Calculated properties

Calculations on the point defect Ga_Au (11-fold site) in CoAu2In2 in #156 (1 out of 12) with HSE06 (remark: doubtful) yield a spin polarization near the Fermi level of -18.17 % and a net magnetic moment of the simulation cell (spin only) of 11.25 μB. Calculations on Hg substituting for In (site 3 of 3) in Ba2AuIn4Ge3 in P-4m2 (12.5% Hg) with HSE06 yield a density of states within about 0.4 eV of the Fermi energy of 0.324 states/eV per atom. With r²SCAN, we obtain for Hf substituting for Ta in wolframite-type ScTaO4 in P2/c (1 in 4) a net magnetic moment of the simulation cell (spin only) of 0.999 μB and a highest spin magnetic moment among all atomic sites of 0.159 μB. Calculations on Sc2Ag2C in #166 with HSE06 (remark: doubtful: it includes the strain energy of another functional's geometry) yield a heat of formation of -0.37 eV/atom. Calculations on a neutral Cr vacancy (site 1 of 2) in Cr5MnSi2 in P-4m2 (32-atom cell) with r²SCAN (remark: doubtful) yield a density of states within about 0.4 eV of the Fermi energy of 0.689 states/eV per atom, a spin polarization near the Fermi level of 8.32 %, a net magnetic moment of the simulation cell (spin only) of 3.764 μB and a highest spin magnetic moment among all atomic sites of 2.666 μB. With LDA, we obtain for the Ir2In3(0001) surface in #164 (thickness t = 11.0 Å) a density of states within about 0.2 eV of the Fermi energy of 0.553 states/eV per atom. Calculations on Co2Ni2IrAl5 in #12 with MS2 (remark: doubtful: it includes the strain energy of another functional's geometry) yield a heat of formation of -0.69 eV/atom. Calculations on the AuZn2Ga(110) surface in #123 (thickness t = 9.8 Å) with PET-MAD-S 1.6 (machine-learned potential) yield a surface energy σ of 0.46 J/m². Calculations on the Na2Cu2ZrS4(001) surface in #12 (thickness t = 6.5 Å) with PBEsol yield an ionisation energy of 2.58 eV. With r²SCAN, we obtain for Fe substituting for Cr in Ti2CrAg in P4/mmm (25% Fe) a length of lattice vector a of 3.003 Å, a c lattice constant of 6.813 Å, an average of the 8 shortest interatomic distances from the doping site of 2.546 Å and a relative variation of the volume per atom of -0.459 %. Calculations on the point defect V_Sc (q = 0) (next to 3 Co, 4 Pd, 6 Sc and 1 Zn) in Sc4CoPd2Zn in #166 (32-atom supercell, elemental reference states) with HSE06 (remark: doubtful: it includes the strain energy of another functional's geometry) yield a formation enthalpy of 1.36 eV. With PET-OMat-S (machine-learned potential), we obtain for K2CuAgHf2S6 in #38 a mean atomic volume of 22.5 Å3/atom.